We ran r²SCAN on Sr6AgAu2N in P21/c, No. 14 and found that its resistivity–mean free path product along the worst axis is 72.3 ×10⁻¹⁶ Ω m².
We ran r²SCAN on Co6AuP4 in P-6m2 and found that its resistivity–mean free path product along the worst axis is 38.8 ×10⁻¹⁶ Ω m².